| Crystal | System | Functional | Remark | Net Ru growth per cycle (100 °C) [atoms/nm²] |
|---|---|---|---|---|
| Ru growth on Ru(10-11) by thermal ALD, half-cycle A: Ru(chd)(CO)3, half-cycle B: NH3 | doses: 10 Pa for 2 s then 100 Pa for 10 s, with 5 s purges, chd: 1,3-cyclohexadiene | a mean-field microkinetic model on RPBE//rev-vdW-DF2 (worse than guessing on published processes) | this model missed its lab check; the precursor already loosens a ligand as it lands; the model has no sink for the precursor's carbon, so any that stays limits growth; unlimited, CVD-like growth from an endless supply of gas | 17 |